Calculated properties

| crystal | space group | system | functional | remark | result |
|---|---|---|---|---|---|
| In2Ga4As5Sb | Pm | Fe substituting for Ga (site 1 of 4), 1 in 8 | B3LYP | doubtful: the moment doesn't fit the electron count, so bands are partly filled on this k-mesh | computed energy separation between the highest filled and lowest empty states 0.000 eV; net magnetic moment of the simulation cell (spin only) 4 Bohr magnetons; largest local magnetic moment (spin contribution) 3.394 Bohr magnetons |
| Ta13W3 | Amm2 | neutral W vacancy (next to 7 Ta and 1 W), 32-atom cell | DFT (r2SCAN) | - | mean outward displacement of first-shell atoms from the defect site -0.094 Å; maximum change in position of a host atom 0.132 Å |
| Ta$_{4}$FeRh | P4/mcc | - | optB86b-vdW | - | mean density of states in a window of roughly ±0.4 eV centred on E$_{F}$ 0.954 states/eV per atom |
| Ni$_{5}$AsTe$_{2}$ | - | bismuth-for-arsenic substitution in a sheet, 1 in 4 | DFT-PBEsol | - | electron work function 4.2 eV |
| Cu$_{3}$Al$_{2}$GaTe$_{6}$ | P31m | - | PET-OMat-S (machine-learned potential) | - | transverse wave speed c$_{T}$ in a polycrystalline solid 1.865 km/s; elastic-constant Debye temperature T$_{D}$ 204.2 K |
| Pb$_{5}$SnS$_{2}$Te$_{4}$ | Pm | sodium-for-lead substitution (site 3 of 5), 1 in 10 | r2SCAN-L | doubtful: it includes the strain energy of another functional's geometry | energy of substitution -0.6 eV |
| Mg$_{2}$Ga$_{3}$AlO$_{8}$ | R3m | neutral oxygen monovacancy (next to 1 Al and 3 Ga), 28-atom cell | SCAN0 | - | computed widest band gap in the vicinity of the Fermi level 3.079 eV; computed energy separation between the highest filled and lowest empty states 3.079 eV |
| Ge$_{6}$Si$_{5}$C$_{3}$ | Cm | neutral germanium interstitial, 28-atom cell | GFN1-xTB (tight binding) | - | mean density of states in a window of roughly ±0.4 eV centred on E$_{F}$ 0.198 states/eV per atom |
| TiVO$_{4}$ | Pmma | (100) face, 3.8 Å film | HISS | - | total magnetic moment per atom 0.2 μ_B/atom |
| SrPtAs | I4$_{1}$md | yttrium-for-strontium substitution, 1 in 10 | HISS | - | mean density of states in a window of roughly ±0.4 eV centred on E$_{F}$ 0.289 states/eV per atom |
| MgHg$_{2}$Se$_{3}$ | Imm2 | (100) face, 8.6 Å film | DFT (r2SCAN) | - | surface energy per unit area 0.3 J/m2 |
| MgHf$_{2}$C | P6$_{3}$/mmc | cadmium-for-magnesium substitution, 1 in 8 | HSEsol | - | mean density of states in a window of roughly ±0.4 eV centred on E$_{F}$ 0.467 states/eV per atom |